Computed values

Task: estimate the vdW-DF-C09 result for the (100) facet of MnMgGe (space group P4/nmm) (thickness t = 7.8 Å).
Answer: density of states within about 0.2 eV of the Fermi level 0.710 states/eV per atom, spin polarisation near the Fermi level -7.49 % and largest spin moment on one atom 3.105 μB

Q: What does r²SCAN give for the (110) facet of full-Heusler SnRh$_2$Mn (thickness t = 6.6 Å)?
A: The density of states within about 0.2 eV of the Fermi level is 0.509 states/eV per atom, the spin polarisation near the Fermi level is -8.59 % and the largest spin moment on one atom is 4.188 μB.

Q: What does r2SCAN+rVV10 give for the (001) facet of AlMoB MAB phase (thickness t = 9.3 Å)?
A: The density of states within about 0.2 eV of the Fermi level is 0.403 states/eV per atom.

Q: What does PBEsol give for Al$_5$Ag (space group C2/m)?
A: The density of states within about 0.2 eV of the Fermi level is 0.360 states/eV per atom.

Q: What does optB86b-vdW give for Ba$_2$N (space group R$\bar{3}$m)?
A: The density of states within about 0.2 eV of the Fermi level is 0.645 states/eV per atom and the mean Fermi velocity is 2.770 10⁵ m/s.

Task: estimate the PBE result for the (001) facet of rock-salt TiC (space group Fm$\bar{3}$m) (thickness t = 6.4 Å).
Answer: density of states within about 0.2 eV of the Fermi level 0.192 states/eV per atom

Q: What does PBE give for the (100) facet of orthorhombic NiGe (thickness t = 8.1 Å)?
A: The density of states within about 0.2 eV of the Fermi level is 0.583 states/eV per atom.

Q: What does PBEsol give for ordered PtGe$_{0.5}$Si$_{0.5}$ (space group P2$_1$/m)?
A: The density of states within about 0.2 eV of the Fermi level is 0.243 states/eV per atom.

Q: What does PBE give for CoAuGe2 (space group Pmn21)?
A: The density of states within about 0.2 eV of the Fermi level is 0.429 states/eV per atom.

Task: estimate the PBEsol result for the (110) facet of NiIrGeSi (space group Pmm2) (thickness t = 4.5 Å).
Answer: density of states within about 0.2 eV of the Fermi level 0.647 states/eV per atom

Q: What does PBEsol give for the (110) facet of TaHfC$_2$ (space group P4/mmm) (thickness t = 6.8 Å)?
A: The density of states within about 0.2 eV of the Fermi level is 0.269 states/eV per atom.

Q: What does PBEsol give for a (111) film of Cu3Ni (about 8 Å thick, with Co for the outermost Cu) (remark: doubtful)?
A: The density of states within about 0.2 eV of the Fermi level is 1.306 states/eV per atom.